ZrAl3-type MnPd₃, (114) slab, MnPd₃ termination above MnPd₃
functional: r²SCAN
average surface stress (f_xx + f_yy)/2 (positive in tension): 1.7 N/m

NbCoAs (space group No. 62), (210) slab, As termination above Nb
functional: r²SCAN
average surface stress (f_xx + f_yy)/2 (positive in tension): 2.8 N/m

baddeleyite-type HfO₂, substitutional Ba on the Hf site next to substitutional Nb on the Hf site
functional: PBE0
binding energy E_b (energy released on pairing) for Ba_{Hf}[-2] + Nb_{Hf}[+1] → (Ba_{Hf}–Nb_{Hf})[-1]: 0.75 eV
binding energy E_b (energy released on pairing) for Ba_{Hf}[-2] + Nb_{Hf}[0] → (Ba_{Hf}–Nb_{Hf})[-2]: 0.24 eV
binding energy E_b (energy released on pairing) for Ba_{Hf}[-2] + Nb_{Hf}[-1] → (Ba_{Hf}–Nb_{Hf})[-3]: -0.30 eV

tetragonal YOF (space group No. 129), H interstitial defect
functional: DD-RSH-CAM
transition level (+1/-1) above E_v: 4.88 eV
transition level (+1/-1) below E_c: 3.52 eV